Calculated properties

galena (PbS) (Fm-3m), neutral S-on-Pb antisite, 32-atom cell | BLYP | largest spin moment on one atom 0.537 μB
orthorhombic LiMgO4V (Cmcm, #63), neutral vanadium vacancy (Vac_V), calculated in a cell of 28 atoms | DFT (PBEsol) | largest spin moment on one atom 1.073 μB